Q: What does OFR2 give for orthorhombic MgScZr2 (No. 25)?
A: The ΔE_f is 0.02 eV atom⁻¹.

Task: estimate the DFT-PBEsol result for MoCu (P63/mmc).
Answer: volume per atom 14.8 Å^3/atom